Computed values

Task: estimate the DD-RSH-CAM + a hydrogenic model with r2SCAN's band mass result for a S-on-As substitution in cubic gallium(III) arsenide (remark: spin-orbit coupling matters here, and is left out; this method missed its lab check).
Answer: (0/+1) CTL above the VBM 1.57 eV and (0/+1) CTL below the CBM 0.00 eV
In the lab, GaAs (F-43m) shows a defect level below the conduction band of 6 meV, or 0.006 eV (for S, donor) and a defect level below the conduction band of 5.87 meV (for S, shallow donor).

Task: estimate the r2SCAN with HSE06 band edges result for Cl in an interstitial position in alpha-beryllia (remark: a lower state may be missing; a charge may not be stable; the carriers may be the host's own).
Answer: most positive thermodynamically stable charge state 2 e

Q: What does HSE give for Pt on Si's site next to interstitial H in diamond cubic Si [Fd-3m] (charge 0, spin 1/2, about Cs symmetry, nucleus: Si with 4 Si at 2.35 to 2.36 Å, 5.94 Å from the atom with the most spin, mean of 2 alike) (remark: the isotropic part lacks core polarization)?
A: The weakest principal silicon-29 hyperfine coupling is -16.0 MHz, the intermediate-magnitude principal value of the ²⁹Si hyperfine tensor is -16.6 MHz and the largest-magnitude principal component of A(²⁹Si) is -29.5 MHz.

Q: What does transition-state theory on HSE06-D3(BJ)//r2SCAN+rVV10 give for the reaction O-Hf(MeCp)2(OMe)* + H2S → O-Hf(MeCp)2(SH)* + MeOH (co-reactant's ligand exchange; following O-H* + Hf(MeCp)2Me(OMe) → O-Hf(MeCp)2(OMe)* + CH4; the grafted Hf is bonded to one O of the surface) on α-cristobalite SiO2(101) with 4.9 single silanols per nm² (1.63 nm² cell) (remark: r2SCAN+rVV10 missed its lab check on barriers; a higher saddle may lie on the way)?
A: The log10(rate/s⁻¹) per free site from the gas at 1 Torr, 100 °C is -6.5, the log10(rate/s⁻¹) per free site from the gas at 1 Torr, 200 °C is -4.7, the log10(rate/s⁻¹) per free site from the gas at 1 Torr, 300 °C is -3.4, the log10(rate/s⁻¹) per free site from the gas at 1 Torr, 400 °C is -2.5, the log10 k (s⁻¹) for barrier crossing from the adsorbed state, 100 °C is -2.6 and the log10 k (s⁻¹) for barrier crossing from the adsorbed state, 200 °C is 0.5.

Task: estimate the r2SCAN with a full core hole result for a random O atom in melt-quenched amorphous InGaZnO₄ (quench rate 270 K/ps) (defect-free) (remark: such values missed their lab check; a learned potential made the glass).
Answer: site-averaged O K-edge NEXAFS centroid for the 3 atoms with a first coordination shell of 1 In and 2 Zn (528–548 eV window, 1 eV broadening, calibrated to the experimental peak position of ZnO) 538.52 eV and site-averaged O K-edge NEXAFS centroid for the 3 atoms with a first coordination shell of 1 In and 3 Zn (528–548 eV window, 1 eV broadening, calibrated to the experimental peak position of ZnO) 538.53 eV

Task: estimate the transition-state theory on rev-vdW-DF2//r2SCAN+rVV10 result for bis(ethylcyclopentadienyl)ruthenium adsorbed on a full inhibitor layer of pyridine (bound by pyridine → C5H4N* + ½ H2; 4.7 per nm²), less one molecule per cell, on bare Cu(111) surface (1.48 nm² cell, gas at 10 Pa) (remark: not checked against measurements; with estimated vibrations).
Answer: lg θ_eq for molecular adsorption at 250 °C, with no reactions considered -7.5

Task: estimate the PBEsol on r2SCAN geometries result for Au in solid solution in hafnium mononitride [Fm3̄m] (rich limits set by the pure elements or spontaneous vacancies, ignoring other compounds) (remark: not checked against measurements).
Answer: Q_int (equilibrium, Hf-rich, from the most stable site) 8.62 eV and Q_int (equilibrium, N-rich, from the most stable site) 9.18 eV

Task: estimate the ωB97M-V//ωB97X-D3(BJ) result for RuBr(CO)₃⁺ → CO⁺ + RuBr(CO)₂ (gas phase) (remark: not checked against measurements).
Answer: ΔE_diss(0 K) 7.41 eV

Task: estimate the r2SCAN ΔSCF result for the complex formed by O in an interstitial position and F in an interstitial position in zinc-blende Si₀.₅Ge₀.₅ (an ordered alloy, charge +1, atom: O with 1 Si at 1.61 Å and 1 Ge at 1.85 Å, part of the defect) (remark: such values missed their lab check; one k-point can split like atoms by about 0.3 eV).
Answer: O 1s core-level shift with respect to the oxygen interstitial in the 0 charge state 0.73 eV, initial-state term of ΔE_B(O 1s) (reference: interstitial O, defect charge 0) 0.74 eV and O 1s XPS shift due to final-state effects (referenced to interstitial oxygen in the 0 charge state) -0.01 eV

Q: What does r2SCAN+rVV10//rev-vdW-DF2 give for the loss of one H atom from adsorbed H₂O to the Al/Sc-terminated Al₃Sc(111) surface, leaving OH* and H* (remark: the same calculation in rev-vdW-DF2 missed its lab check)?
A: The activation barrier relative to the adsorbed reactant is 0.78 eV and the TS energy vs. gas-phase reactant is -0.06 eV.

Task: estimate the PBE0-D3(BJ) result for the gas-phase reaction Se(iBu)2 → SeH(iBu) + Me2C=CH2.
Answer: size of the imaginary frequency along the reaction coordinate at the transition state 1782 1/cm, breaking C-H bond length in the transition state 1.293 Å, breaking Se-C bond length in the transition state 2.768 Å and transition-state Se-H bond length (bond being formed) 1.942 Å

Q: What does r2SCAN with HSE06 band edges give for Mo in an interstitial position in wurtzite gallium(III) nitride [P6₃mc] (remark: a lower state may be missing; less sure for a partly filled d or f shell; the host's gap may be too narrow)?
A: The (+1/+2) CTL above the VBM is 2.45 eV and the (+1/+2) CTL below the CBM is 0.76 eV.

Task: estimate the GGA-PBEsol result for the band of the bend of NH bonded to Al and Hf (mixed with the rock of NH2 bonded to Al; the lower in wavenumber of 2 such; one mode per cell) at the reacting site after the step N-H* + Hf(NEtMe)4 → N-Hf(NEtMe)3* + HNEtMe on AlN(10-10), with one NH2 on each top Al and one H on each top N (0.9 nm² cell) (remark: not checked against measurements; the product may have lower forms).
Answer: absolute IR intensity A per cell (E-field perpendicular to the surface) 1.0 km/mol

Task: estimate the r2SCAN+rVV10 result for an inhibitor layer of benzotriazole (bound by benzotriazole + NH2* → C6H4N3* + NH3) on NH₂/NH-terminated amorphous Si₃N₄ (4.3 NH₂/nm², 4.3 NH/nm²) (1.16 nm² cell) (remark: this method missed its lab check on layers' densities and losses; one patch of a glass that a learned potential made; the slab has a lower form).
Answer: mean reaction energy of the molecules added between 0 and 0.9 per nm² -0.50 eV, mean reaction energy of the molecules added between 0.9 and 1.7 per nm² -0.43 eV, mean reaction energy of the molecules added between 1.7 and 2.6 per nm² -0.21 eV, mean reaction energy of the molecules added between 2.6 and 3.4 per nm² -0.02 eV and mean reaction energy of the molecules added between 3.4 and 4.3 per nm² 0.42 eV

Q: What does r2SCAN+rVV10 give for a rearranged form of bare monoclinic HfO2(001), after replacing 0.9 O per nm² by S (1.05 nm² cell)?
A: The valence-band maximum (VBM) of the upper half-slab on the absolute vacuum scale is -7.24 eV and the CBM of the slab's upper half vs. vacuum is -3.35 eV.

Task: estimate the PBEsol ΔSCF on r2SCAN+rVV10 geometries result for a surface O atom (bonded to H, and to C of the adsorbate; 1.6 Å above the adsorbate-free surface's top heavy atom) beside reacted CO2 (turned into CHO3 (with OH from the slab, on Al)) on amorphous Al₂O₃ bearing 7.2 OH groups per square nanometer (coverage 0.90 per nm²) (remark: one small patch, and a learned potential made the glass; the surface is metastable, as it has a lower form; other products may be lower).
Answer: O 1s BE (vs. E_vac of the adsorbate-free surface, one-point calibration to experiment) 539.42 eV and ΔBE(O 1s) vs. the substrate peak 3.38 eV

Q: What does harmonic transition-state theory on r2SCAN+rVV10//rev-vdW-DF2 give for the reaction RuH2(PF3)2* → RuH2(PF3)* + PF3* on Ru(0001) (remark: the same calculation in rev-vdW-DF2 missed its lab check on barriers; an earlier saddle may be higher)?
A: The log10 of the backward rate constant in site⁻¹ s⁻¹ at 300 °C and unit coverages is 8.5.

Task: estimate the r2SCAN-D4/SMD//B3LYP-D4 with no outer waters result for the aqueous equilibrium [SnF3(H2O)3]⁺ + F⁻ ⇌ [SnF4(H2O)2] + H2O (remark: the same calculation in ωB97M-V/SMD missed its lab check; the method's mean absolute error on like measurements is 8.8 log units).
Answer: common logarithm of the equilibrium binding constant at 25 °C 25.5

Q: What does PBE0-D3(BJ)/SMD//B3LYP-D4 with no outer waters and a literature proton hydration energy give for the formation of [TiBr(OH)₃(H₂O)₂] and H₂O from [Ti(OH)₄(H₂O)₂], Br⁻ and H⁺ in aqueous solution (remark: not checked against measurements, and ωB97M-V/SMD's mean absolute error on binding constants is 8.1 log units)?
A: The decadic logarithm of K_eq at 25 °C is 9.1.

Task: estimate the rev-vdW-DF2 result for an adlayer of cod molecules on the (111) surface of platinum (1.69 nm² cell, cod: 1,5-cyclooctadiene) (remark: not checked against measurements).
Answer: average adsorption energy per adsorbate at a coverage of 0.6 nm⁻² (negative if bound) -2.30 eV, average adsorption energy per adsorbate at a coverage of 1.2 nm⁻² (negative if bound) -2.19 eV, average adsorption energy per adsorbate at a coverage of 1.8 nm⁻² (negative if bound) -2.13 eV and average adsorption energy per adsorbate at a coverage of 3.0 nm⁻² (negative if bound) -1.91 eV

Task: estimate the optB88-vdW//rev-vdW-DF2 result for the reaction Al(N(CH3)2)2* → Al(N(CH3)2)* + N(CH3)2* on Al-terminated Al3Ta(110) (remark: this method puts whole depositions too far uphill).
Answer: reaction energy relative to isolated adsorbed species, without coadsorbate interactions 0.50 eV

Q: What does r²SCAN give for the clean, flat bcc Mo(100) surface (159 Å² surface cell) (remark: the bare face reconstructs in this cell)?
A: The top-layer relaxation (negative inward) is -8.2 %.

Task: estimate the harmonic transition-state theory on RPBE//rev-vdW-DF2 result for MoCl₅* + SiI₃* -> MoCl₄* + SiClI₃* on Si-terminated tetragonal MoSi₂ (112) (remark: an adsorbate has partly split; close to its periodic image, so may depend on the cell's size; a much lower path may exist; only an estimate, as no saddle converged; further bonds break past the saddle).
Answer: log10 of the backward rate constant in site⁻¹ s⁻¹ at 300 °C and unit coverages -7.2

Task: estimate the RPBE result for cobalt disilicide [Fm3̄m] (fluorite-type structure, in compression along [110], other stresses relaxed).
Answer: compressive Cauchy stress at a compressive strain of 0.8% 1.39 GPa, compressive Cauchy stress at a compressive strain of 2% 3.23 GPa and compressive Cauchy stress at a compressive strain of 4% 5.46 GPa

Q: What does LAK on r2SCAN geometries give for a Ga atom (bonded to 4 O; 3.85 Å from the defect) at an O vacancy holding one H (charge -1; as H on metal; the missing O was bonded to 1 In, 1 Ga and 1 Zn; nearest metals In at 2.2 Å, In at 2.6 Å, Ga at 3.3 Å, Zn at 3.6 Å and Ga at 3.8 Å) in amorphous In-Ga-Zn-O (In:Ga:Zn = 2:1:1) (remark: such values missed their lab check; a learned potential made the glass; it may ionize in a larger cell; metals trap two of the electrons, and in HSE06 such forms are almost never as stable as charge +1; includes a lasting rearrangement of the glass)?
A: The ⁷¹Ga QCC (C_Q) is 10.2 MHz.

Task: estimate the HSE06 on r2SCAN geometries result for an In atom (bonded to 6 O; 3.41 Å from the defect) at an O vacancy (charge 0; the missing O was bonded to 3 In and 1 Zn; nearest metals Zn at 1.5 Å, In at 2.0 Å, In at 2.4 Å, In at 2.7 Å and In at 3.4 Å) in amorphous In-Ga-Zn-O (In:Ga:Zn = 3:1:2) (remark: such values missed their lab check, which had only other elements; a learned potential made the glass; includes a lasting rearrangement of the glass).
Answer: C_Q(¹¹⁵In) 170 MHz

Task: estimate the r2SCAN+rVV10 result for a free-standing (101) film of 6 cation layers cut from tetragonal (P42/nmc) Hf0.5Zr0.5O2 (indexed on a 3.6 × 3.6 × 5.2 Å cell, Hf and Zr in alternate planes, bare, doped with 2 Y for Hf and 1 O vacancy per 45 Å² cell, dopants in the second cation layer) (remark: not checked against measurements).
Answer: solution energy E_sol with respect to C-type Y₂O₃ and monoclinic HfO₂ -0.700 eV per Y and doping-induced shift of the dopant-side vacuum level relative to the far-side vacuum level -1.11 eV

Task: estimate the r2SCAN-D4/SMD//B3LYP-D4 with 12 explicit outer waters result for the ionization of [Ru(H₂PO₄)(H₂O)₅]²⁺ in water to H⁺ and the conjugate base [Ru(HPO₄)(H₂O)₅]⁺ (ligand, in any protonation state: phosphate) (remark: the same calculation in ωB97M-V/SMD missed its lab check; the method's mean absolute error on like measurements is 2.6 log units).
Answer: pKa (25 °C) -1.8

Task: estimate the scalar-relativistic MP2 result for an isolated system of one neutral niobium atom and one neutral iridium atom (lowest electronic state found, head-on collision, by centre-of-mass energy) (remark: not checked against measurements; lacks spin-orbit coupling, which matters here).
Answer: minimum interatomic separation R_min in a collision at 30 eV 1.364 Å and minimum interatomic separation R_min in a collision at 100 eV 1.157 Å

Task: estimate the harmonic transition-state theory on optB88-vdW//rev-vdW-DF2 result for the reaction Ti(CH3)Br3* → TiBr3* + CH3* on Al-terminated Al3Ti(110) (remark: the same calculation in rev-vdW-DF2 missed its lab check on barriers; a stray imaginary mode, so a lower structure may lie near; no saddle was found on the path).
Answer: decadic logarithm of the forward rate coefficient in s⁻¹ at 200 °C 9.3, decadic logarithm of the forward rate coefficient in s⁻¹ at 300 °C 10.4 and decadic logarithm of the forward rate coefficient in s⁻¹ at 400 °C 11.1

Task: estimate the PBE0-D3(BJ)//ωB97X-D3(BJ) result for the gas-phase dissociative ionization e⁻ + Hhfac → CF3C(OH)CHCO⁺ + CF3 + 2 e⁻ (parent molecule: hexafluoroacetylacetone (enol)).
Answer: 0 K thermochemical threshold energy 10.54 eV

Q: What does RPBE//rev-vdW-DF2 give for C₂H₄* → CH₂CH* + H* on Rh(111) precovered with 4.0 CH/nm² (1.01 nm² cell)?
A: The activation barrier relative to the adsorbed reactant is 0.47 eV, the reverse activation barrier from the separately adsorbed products is 0.41 eV and the E_TS(covered) − E_TS(clean), both relative to the gas phase is 0.12 eV.